ωB97M-V/SMD//B3LYP-D4 with 12 explicit outer waters predicts that the [Ti(C₂H₃O₃)(OH)₃(H₂O)] species in an aqueous medium (octahedral, singlet, ligand bound by 1 alcohol OH and 1 carboxyl O, protonated at coordinated alcohol O; ligand, in any protonation state: glycolate) has a net intrinsic atomic orbital charge of the outer-sphere water molecules of 0.14 e.
transition-state theory on rev-vdW-DF2//r2SCAN+rVV10 gives the reaction O-[C4H12NSi]* + Ti(NMe2)4 → O-Ti(NMe2)3* + [C4H12NSi]NMe2 (Ti(NMe2)4 = tetrakis(dimethylamido)titanium) at a full inhibitor layer of bis(dimethylamino)dimethylsilane (bound by SiMe2(NMe2)2 + H* → SiC4H12N* + C2H7N; 2.1 per nm²) on amorphous SiO₂ with 4.1 OH/nm² (at a gas pressure of 10 Pa, in a 1.45 nm² simulation cell) (remark: not checked against measurements; an unconfirmed saddle; one patch of a glass that a learned potential made; the slab has a lower form; with estimated vibrations) a log10 of the rate constant from the adsorbed state in s⁻¹ at 250 °C of -11.3.
CCSD(T)//ωB97X-D3(BJ) predicts that the unimolecular decomposition of MoSF₃(g) to MoSF₂(g) and F(g) (remark: not checked against measurements; some of this molecule's thresholds have a large triples correction) has a bond cleavage energy at 0 K of 4.58 eV.
LAK on r2SCAN geometries gives an H atom (neighbours Ga at 1.64 Å (which has 3 O), In at 2.00 Å (4 O); nearest O at 2.61 and 2.70 Å) at an O vacancy holding two H (charge +1; as two H on metals; the missing O was bonded to 2 In and 1 Ga; nearest metals Ga at 1.7 Å, In at 2.0 Å, In at 2.4 Å, Ga at 3.3 Å and Zn at 3.9 Å) in low-density non-crystalline InGaZnO₄ (mass density 4.75 g/cm³) (remark: a learned potential made the glass; the structure isn't a minimum in HSE06; this form is never the stable one in HSE06) an integrated s spin density within the atom's PAW sphere of 0.004 electrons.
rev-vdW-DF2 on r2SCAN+rVV10 geometries predicts that one Kr atom in H-containing amorphous SiOCN (11 at.% H, simulated as Si₄₀O₄₀N₁₈C₁₀H₁₄) (bottleneck ring of one model cell (8 Si, 1 C, 2 N, 5 O), center-to-nearest-atom distance 2.12 Å in the undisturbed glass, minimum contact distance 2.40 Å (Kr···H)) (remark: not checked against measurements; the glass is a bond-switching model) has an E_a for permeation (highest transition state on the easiest route through the glass vs. the free gas) of 0.91 eV and an E_TS − E_min for diffusion (TS: highest point of the easiest path through the glass, min: lowest-energy site) of 1.14 eV.
r2SCAN+rVV10 gives the reaction [C2H3O2]* + Hf(NMe2)4 → NMe2* + [C2H3O2]Hf(NMe2)3* (Hf(NMe2)4 = tetrakis(dimethylamido)hafnium) at a full inhibitor layer of acetic acid (bound by AcOH + OH* → C2H3O2* + H2O; 4.5 per nm²), less one molecule per cell, on hydroxylated monoclinic ZrO₂(1̄11) facet bearing 4.5 bridging OH groups per square nanometer (1.33 nm² surface unit cell) (remark: an unconfirmed saddle) a Bader charge of the reacting Zr atom at the transition state of 2.63 e, a Bader charge of the reacting O atom at the transition state of -1.32 e, a Bader charge of the reacting Hf atom at the transition state of 2.48 e and a Bader charge of the reacting N atom at the transition state of -1.21 e.
LC-ωPBE-D3(BJ)/SMD//B3LYP-D4 predicts that aqueous F⁻ attack on cluster-modeled low-k organosilicate (Si(OSiH₃)₃-CH₃) with Si-C bond rupture (plus 3 explicit H2O, etchant conc. 1 M, proceeding associatively) (remark: this method missed its lab check) has a relative Gibbs energy of the pre-reactive complex (25 °C, separated reactants as zero) of 46.7 kJ/mol, a free energy of the Si–F bond-forming transition state TS1 relative to the isolated reactants at 25 °C of 67.6 kJ/mol, a Gibbs free energy of the intermediate (adduct) relative to the separated reactants at 25 °C of 57.3 kJ/mol, a Gibbs energy of the second transition state relative to the separated reactants (Si-O forms, Si-C breaks and H transfer, 25 °C) of 199.8 kJ/mol and a product-complex free energy at 25 °C, referenced to the free reactants of -46.7 kJ/mol.
ωB97M(2)//PBE0-D3(BJ) gives the gas-phase reaction TaCl4(hfac) → TaCl4 + hfac (hfac: hexafluoroacetylacetonato) (remark: not checked against measurements) a bond dissociation energy at 298 K (as an enthalpy) of 410.7 kJ/mol.
transition-state theory on r2SCAN+rVV10 gives the reaction Ru(EtCp)2 → C14H17Ru* + H* (by C-H scission; Ru(EtCp)2 = bis(ethylcyclopentadienyl)ruthenium) at a full inhibitor layer of hexamethyldisilazane (bound by SiMe3(NHSiMe3) → Si2C6H18N* + ½ H2; 1.9 per nm²) on bare Ru(0001) (1.57 nm² cell, gas at 10 Pa) (remark: not checked against measurements; assumes that the H is carried off; with estimated vibrations) a log₁₀ of the net reaction rate per surface site (s⁻¹) at 150 °C, side reactions ignored of -0.6, a log₁₀ of the net reaction rate per surface site (s⁻¹) at 250 °C, side reactions ignored of -0.8 and a log₁₀ of the net reaction rate per surface site (s⁻¹) at 350 °C, side reactions ignored of -0.9.
harmonic transition-state theory on optB88-vdW//rev-vdW-DF2 predicts that the reaction cyclo[CH2CHCHCHCHCH]* → C6H6* + H* on Si-terminated TiSi(210) (axes b < c < a) (remark: the same calculation in rev-vdW-DF2 missed its lab check on barriers) has a log10 k_fwd (s⁻¹) at 200 °C of 11.0, a log10 k_fwd (s⁻¹) at 300 °C of 11.6, a log10 k_fwd (s⁻¹) at 400 °C of 12.0 and a log₁₀(k_−1/s⁻¹), reverse step, per site with θ = 1 for each reacting adsorbate, T = 300 °C of 4.1.
HSE06-D3(BJ)//r2SCAN+rVV10 predicts that bis(2,4-dimethylpentadienyl)ruthenium adsorbed on β-Si₃N₄(0001) with 6.0 × 10¹⁴ cm⁻² OH and 6.0 × 10¹⁴ cm⁻² NH (1.50 nm² surface unit cell) (remark: not checked against measurements; the slab has a lower form) has an energy of molecular adsorption, with negative values meaning bound of -0.95 eV.
r2SCAN+rVV10 predicts that AlMe2(OiPr) adsorbed on bare Ni(111) (molecularly adsorbed at 1.20 per nm²) (remark: this method missed its lab check; counts from the monomer, though the vapour can be largely dimers; at best metastable, as a reacted form is lower in r2SCAN+rVV10) has an E_ads (negative for stable adsorption) of -1.84 eV.